First-principles data

compound, case, functional, remark, Ga 2p core-level binding energy shift relative to the Ga average in the defect-free film [eV]
amorphous phase of In-Ga-Zn-O with 2:3:1 cation stoichiometry, "Ga atom (neighbours O at 1.88, 1.92 and 1.95 Å; H at 1.51 Å; nearest metal Ga at 3.05 Å; 1.51 Å from the defect) at an O vacancy holding one H (charge -1; as H on metal; the missing O was bonded to 2 In and 2 Ga; nearest metals In at 1.6 Å, In at 2.1 Å, Ga at 2.2 Å, Ga at 2.3 Å and Zn at 3.4 Å)", r2SCAN ΔSCF, "not checked against measurements; a learned potential made the glass; metals trap two of the electrons, and in HSE06 such forms are almost never as stable as charge +1; without the cell's charged background, about 0.2 eV higher per unit of positive charge", 0.14